DFT-HSE06 gives polar orthorhombic (Pca21) ZrO2 with C on 1.56% of the anion sites and compensating vacancies on 1.56% of the O sites (stress-free, Zr32CO62 cell) (remark: not checked against measurements) a bulk modulus (Voigt–Reuss–Hill average) of 212 GPa and a GH of 101 GPa. r2SCAN-D4/SMD//B3LYP-D4 gives the aqueous cleavage of the Si-C bond of SiF₃-C₆H₅ (a cluster model of a low-k film, as made or after a plasma) by water (3 further explicit waters, in pure water, associative path) (remark: this method missed its lab check) an effective activation Gibbs energy at 25 °C (maximum rise above the lowest preceding minimum, reactants included) of 99.1 kJ/mol and a log10 of the per-bond transition state theory rate in s⁻¹ at 25 °C in pure H2O of -4.6. r2SCAN with HSE06 band edges gives a Ba_Ca center in cubic calcium fluoride (Fm3̄m) (with the pure elements as reservoirs) (remark: not checked against measurements) a defect formation energy E^f for a mid-gap Fermi level of 1.01 eV and a favoured charge state with the Fermi energy at the middle of the band gap of 0.00 e. HISS gives a substitutional vanadium impurity at the zirconium site in baddeleyite (zirconia) (net spin 2 μB at charge -1 and 3 μB at charge -2) (remark: this method missed its lab check) an ε(2-/1-) − Ev of 4.93 eV and an Ec − ε(2-/1-) of 1.20 eV. HSE06 on r2SCAN geometries predicts that an O atom (bonded to 1 In and 3 Zn; 3.88 Å from the defect) at interstitial H (charge -1; as H on metal; nearest metals Zn at 1.6 Å, In at 1.9 Å, Zn at 2.4 Å, Zn at 3.1 Å and Zn at 3.4 Å) in non-crystalline In-Zn oxide of metal composition In:Zn = 1:3 (remark: such values missed their lab check; a learned potential made the glass; usually not the lowest form at this charge) has a ¹⁷O quadrupole coupling C_Q (eQV_zz/h) of -2.55 MHz. r2SCAN+rVV10 predicts that Mo on Si's site near the interface of amorphous SiO2 on monolayer MoS2 (5.3 Å into the amorphous SiO2 from interface 2, at a site bonded to 4 O) (remark: one site in one model; the same calculation in HSE06 missed its lab check) has an ε(+1/0) − E_VBM (monolayer MoS₂) of 0.53 eV. DFT-HSE06 predicts that B on Al's site next to C on N's site in wurtzite AlN (P63mc) (charge +2, spin 1/2, about Cs symmetry, nucleus: C with 1 N at 1.53 Å, 1 B at 1.54 Å and 2 Al at 2.33 Å, part of the defect and with the most spin) has a principal ¹³C hyperfine coupling constant of smallest magnitude of 9.46 MHz, a principal ¹³C hyperfine coupling constant of intermediate magnitude of 11.6 MHz, a largest-magnitude principal value of the ¹³C hyperfine tensor of 189 MHz and a core spin-polarisation contribution to the ¹³C Fermi contact term of -68.7 MHz. DFT-HSE06 predicts that an Au_Mg center in rutile magnesium fluoride (P4₂/mnm) (with the pure elements as reservoirs) (remark: not checked against measurements) has a defect formation energy E^f for a mid-gap Fermi level of 9.70 eV, a favoured charge state with the Fermi energy at the middle of the band gap of 0.00 e, an E_form at the VBM (q = +2) of 5.76 eV, an E_form at the VBM (q = +1) of 6.72 eV, an E_form at the VBM (q = 0) of 9.70 eV and an E_form at the VBM (q = -1) of 15.07 eV. DFT-r2SCAN predicts that H interstitial in amorphous In-Al-Zn-O (In:Al:Zn = 3:1:2) (charge -1, with H bonded to In at 1.84 Å, Zn at 2.05 Å, and 2.37 Å from the nearest O) (remark: a learned potential made the glass; this method's wavenumbers just missed their lab check) has a highest harmonic vibrational frequency of H of 1530 1/cm and a net charge on H by Bader partitioning of -0.48 e. DD-PBE0 on HSE06 geometries predicts that N_B–N_B in h-boron nitride (at the measured lattice, charge -1, spin 1/2, about C1 symmetry, nucleus: B with 3 N at 1.43 to 1.44 Å, 2.43 Å from the atom with the most spin) (remark: a lower, rearranged state exists) has an isotropic ¹¹B hyperfine coupling constant of 13.9 MHz, an A_dip(¹¹B) (A∥ = A_iso + 2A_dip) of 1.94 MHz, a ¹¹B quadrupolar coupling constant CQ of 3.59 MHz and a net unpaired spin inside the atomic Voronoi polyhedron of 0.011 electrons. ωB97M-V//ωB97X-D3(BJ) gives the gas-phase dissociation Sc(NEtMe)2(OH)⁺ (rearranged) → Sc(NEtMe)(OH)⁺ + NEtMe (remark: not checked against measurements) a 0 K dissociation energy of 2.12 eV. ωB97M-V//ωB97X-D3(BJ) predicts that the reactant complex of the gas-phase oxidative addition Mo(C6H6)(CO)2 + SiH2Cl2 → MoH(SiHCl2)(C6H6)(CO)2 (singlet) (remark: not checked against measurements) has a ΔH(298 K) relative to separated reactants of -73.4 kJ/mol. rev-vdW-DF2 predicts that an ordered monolayer of the alkyne C8H6 (R-C≡CH → RCC* + ½ H2, R = phenyl) on clean platinum (111) surface (5 molecules per nm², 2 per cell) (remark: includes a rearrangement of the surface) has a mean count of surface attachment bonds of 4.5 per molecule and an average length of the bonds between the molecule's carbon and surface platinum of 2.07 Å. DFT-r2SCAN predicts that an O atom (bonded to 1 In and 2 Ga; 3.28 Å from the defect) at an O vacancy (charge 0; the missing O was bonded to 2 Ga and 1 Zn; nearest metals Ga at 1.6 Å, Zn at 1.7 Å, Ga at 2.2 Å, Ga at 2.6 Å and In at 3.3 Å) in amorphous In-Ga-Zn-O (In:Ga:Zn = 1:4:1) (remark: such values missed their lab check; a learned potential made the glass) has a ¹⁷O quadrupole coupling C_Q (eQV_zz/h) of 4.36 MHz and an electric-field-gradient (EFG) asymmetry η of 0.58. DFT-r2SCAN predicts that a Ti vacancy in a stack of monoclinic HfO2(001) between TiN(111) electrodes (in the electrode's outer plane at interface 1, at a site bonded to 1 Hf + 3 N + 1 O, 6.3×10¹³ per cm²) (remark: one site in one model; the defect moves or rebonds away from this site; not checked against measurements) has a defect formation energy at the electrode's EF, with hcp Ti as the Ti reservoir of 2.05 eV. RPBE on rescaled r2SCAN geometries gives (0001) cleavage through a layer of substitutional Al on Ru sites in hexagonal ruthenium (P6₃/mmc) (5.26 Al per nm² or 1 per 3 primitive cells of the plane, neutral cell, cut between atomic planes 2.13 Å apart) (remark: the same calculation in r2SCAN missed its lab check) a change in relaxed work of separation per Al atom (bulk-to-surface segregation energy, negative if embrittling) of -0.94 eV and a relative change in relaxed cleavage energy compared with the pristine crystal of -15.9 %. r2SCAN on HSE06 geometries gives Mg_Ga–Gaᵢ in β-gallium oxide (charge +1, spin 1/2, on the Ga site with 6 O at a mean 2.00 Å, about C1 symmetry, nucleus: O with 4 Ga at 1.90 to 2.11 Å, 1.91 Å from the atom with the most spin) (remark: this charge is never the stable one) a ¹⁷O NQCC of 1.84 MHz and a net unpaired spin inside the atomic Voronoi polyhedron of 0.063 electrons. RPBE//rev-vdW-DF2 gives HI* on NbSi₂(101̄2) (Si-terminated) with 5.2 I per nm² pre-adsorbed (1.53 nm² cell) (remark: the same calculation in rev-vdW-DF2 missed its lab check on clean surfaces) a binding energy to the surface (negative if bound) of 0.03 eV and a change in adsorption energy relative to the clean surface (positive = weaker binding) of -0.07 eV. r2SCAN on HSE06 geometries predicts that Y on Al's site next to a vacancy of O in alpha-Al2O3 (R-3c) (charge -1, spin 1/2, about C1 symmetry, nucleus: Al with 5 O at 1.88 to 2.07 Å, 2.87 Å from the atom with the most spin) (remark: the isotropic part lacks core polarization) has an isotropic hyperfine parameter a for ²⁷Al of 418 MHz and a ²⁷Al anisotropic hyperfine constant b (A∥ = a + 2b) of 15.8 MHz. ωB97M-V//r2SCAN+rVV10 predicts that the etch step (*Ge)(*GeF)2GeF + MeOH(g) → (*Ge)(*GeF)2Ge(OCH3) + HF(g) (MeOH replacing F) on Ge(110) with every top Ge atom bearing a single F (1.36 nm² cell) (remark: r2SCAN+rVV10 missed its lab check on barriers) has a reaction barrier with respect to the adsorbed reactant of 0.62 eV, an energy of the transition state relative to the isolated reactants of -0.13 eV, a reverse activation energy from an intermediate of 0.38 eV and a highest overall barrier between any state and a later state, with the desorption step counted of 0.65 eV. r2SCAN molecular dynamics predicts that the recoil ejection of MoCl2 from the surface of initially bare Mo(110), then modified (added Cl: 4.8 per nm²) (kick along the outward normal to the group MoCl2 as a whole with ligands that it shared with its neighbours, which has 10 Mo-Mo and 4 Cl-Mo bonds to the surface and whose Mo lies 1.82 Å below the highest atom, 0.84 nm² cell at 0 K, one trajectory after a recoil of 9.885 eV) has a normal kinetic energy of MoCl₂ at 16.05 fs of 8.30 eV, a normal kinetic energy of MoCl₂ at 33.48 fs of 5.97 eV, a normal kinetic energy of MoCl₂ at 55.82 fs of 4.14 eV, a normal kinetic energy of MoCl₂ at 77.63 fs of 3.04 eV, a normal kinetic energy of MoCl₂ at 108.65 fs of 1.95 eV and a normal kinetic energy of MoCl₂ at 148.84 fs of 1.06 eV. RPBE predicts that Sb 3-atom cluster supported on TiN(111) with a complete NH layer occupying the next layer of N sites (lowest form found, unreacted with the surface) (remark: the same calculation in r2SCAN+rVV10 missed its lab check; a lower flat form between the capping groups may have been missed; the intact adatom is only metastable; another search's cluster is lower in this method; an idealized termination) has an average adatom–adatom binding energy per atom of the cluster, isolated-adatom reference (positive = attractive) of 1.59 eV and a dissociation energy for loss of one atom as an isolated adatom of 2.08 eV. DFT-r2SCAN predicts that an O atom (bonded to 2 Ga and 1 Zn; 2.75 Å from the defect) at an O vacancy holding two H (charge 0; as two H on metals; the missing O was bonded to 3 Ga; nearest metals Ga at 1.7 Å, Ga at 1.9 Å, Ga at 2.0 Å, Ga at 3.2 Å and Zn at 3.2 Å) in non-crystalline Ga-Zn oxide of metal composition Ga:Zn = 5:1 (remark: not checked against measurements; a learned potential made the glass; includes a lasting rearrangement of the glass; with the core hole its sign may differ) has an initial-state O 1s core-level binding energy shift relative to the O average in the defect-free film of 0.05 eV and an O 1s BE shift (initial state only, same atom, defective minus pristine) of -0.01 eV. DFT-HSE06 predicts that La on Hf's site next to interstitial H in HfO2 (Pca21) (charge -1, spin 1/2, about C1 symmetry, nucleus: H with 1 O at 1.61 Å, 2 Hf at 2.21 to 2.48 Å and 1 La at 2.34 Å, part of the defect and with the most spin) (remark: this charge is never the stable one; the electron may be partly the host's own) has a ¹H isotropic hyperfine coupling constant of 876 MHz, a T(¹H) (A∥ = A_iso + 2T) of 5.37 MHz, a net unpaired spin inside the atomic Voronoi polyhedron of 0.504 electrons, a s-orbital spin population in the atom's PAW sphere of 0.229 electrons and a PAW-sphere p spin population of the atom of 0.004 electrons. HSE06-D3(BJ)//r2SCAN+rVV10 gives the etch step (*Si)2GeCl2 → the surface without it + GeCl2(g) (GeCl2 leaving; once the site has reacted with 1 HCl) on Cl-covered Si₀.₅Ge₀.₅(100) surface (2×1, 1 Cl on each dimer atom) (at the Ge that starts bonded to Cl at 2.17, Cl at 2.19, Si at 2.41 and Si at 2.43 Å, whose 2.43 Å bond breaks, whose 2.41 Å bond breaks, 1.22 nm² cell) (remark: r2SCAN+rVV10 missed its lab check on barriers; includes the strain of a crowded layer; one random arrangement of the alloy) a kinetic barrier of 1.77 eV, a reverse activation energy from an intermediate of 1.11 eV and a maximum energy increase from any state to any later state along the reaction path, counting desorption of 2.41 eV. r2SCAN ΔSCF on r2SCAN+rVV10 geometries gives an O atom (in C4H10AlO; bonded to C and Al; accepting an H bond from O) of the adsorbed product of the step O-H* + AlMe2(OiPr) → O-AlMe(OiPr)* + CH4 on a-Ta₂O₅ (4.7 OH/nm²) (coverage 0.79 per nm²) (remark: its lab check passed, but had no case like this; one small patch, and a learned potential made the glass; the surface is metastable, as it has a lower form; the product may have lower forms) an O 1s binding energy (referenced to the vacuum level of the adsorbate-free surface, calibrated to one measured line) of 535.67 eV, a XPS chemical shift of O 1s from the substrate component of 0.44 eV, an O 1s core-level shift excluding final-state screening, relative to the same line of the substrate of -0.90 eV and a final-state term of ΔEB(O 1s) relative to the substrate peak of 1.34 eV. transition-state theory on r2SCAN+rVV10 gives one Ne atom in amorphous HfAl2O5 (at one cell's bottleneck, in a ring of 2 Al, 2 Hf and 4 O atoms, centred 1.65 Å from the nearest atom of the undisturbed glass, closest contact Ne to Al 2.15 Å) (remark: not checked against measurements; a learned potential made the glass; uncertain by an order of magnitude or more; a real film may be far more permeable) a decadic logarithm of the gas permeability coefficient in mol·m⁻¹·s⁻¹·Pa⁻¹ for that cell at infinite dilution and 25 °C of -65.0, a decadic logarithm of the gas permeability coefficient in mol·m⁻¹·s⁻¹·Pa⁻¹ for that cell at infinite dilution and 200 °C of -46.2 and a decadic logarithm of the gas permeability coefficient in mol·m⁻¹·s⁻¹·Pa⁻¹ for that cell at infinite dilution and 400 °C of -36.7. HSE06 on r2SCAN geometries predicts that Ta-doped InGaZnO₄ (R3m, 11.1% of Ga sites substituted, 1.4×10²¹ cm⁻³) (crystal with Ga and Zn in separate layers, periodic array of neutral dopants, at the undoped r2SCAN lattice, site symmetry m, no spin-orbit coupling) (remark: this method missed its lab check; another form is close in energy, and other methods may prefer it) has a calculated doping-induced band gap change between the host-like band edges of -0.137 eV. rev-vdW-DF2//r2SCAN+rVV10 predicts that the reaction SiCl2(g) + H* → SiHCl2* (insertion in a surface bond) at a surface Si atom on H-terminated 3C-SiC(001)-(2×1) (1.52 nm² cell) (remark: not checked against measurements) has an activation energy with respect to the adsorbed reactant of 0.66 eV, an apparent activation energy (TS relative to the separated reactants) of 0.27 eV, an activation energy of the reverse reaction of 1.70 eV and an overall kinetic barrier (largest cumulative energy climb between any state and a later one) of 0.66 eV. HISS predicts that near-interface V_O in a Hf₀.₅Zr₀.₅O₂/SiO₂/Si(001) heterostructure (0.1 Å into the amorphous SiO2 from interface 2, the first interface of SiO2 with Hf0.5Zr0.5O2, at a site bonded to 1 Hf + 1 Si + 1 Zr) (remark: one site in one model; the same calculation in HSE06 missed its lab check) has a thermodynamic transition level ε(+1/0) relative to the Si valence band maximum of 1.31 eV. binary-encounter-Bethe (BEB) theory on G0W0 levels//ωB97X-D3(BJ) gives gaseous SnH2(PH3) (name: dihydrido(phosphine)tin) (remark: this method missed its lab check) a peak value of the total electron ionisation cross-section Q_ion of 11.3 Å². DFT-r2SCAN gives an In atom (bonded to 5 O; 3.93 Å from the defect) at interstitial H (charge -1; as a hydroxyl; nearest metals Zn at 2.5 Å, Zn at 2.6 Å, Zn at 2.6 Å, In at 2.7 Å and In at 2.8 Å) in non-crystalline In-Zn oxide of metal composition In:Zn = 2:1 (remark: not checked against measurements; a learned potential made the glass; it may ionize in a larger cell; metals trap two of the electrons, and in HSE06 such forms are almost never as stable as charge +1; without the cell's charged background, about 0.2 eV higher per unit of positive charge; with the core hole its sign may differ) an initial-state In 1s core-level binding energy shift relative to the In average in the defect-free film of 0.31 eV and an In 1s BE shift (initial state only, same atom, defective minus pristine) of 0.00 eV.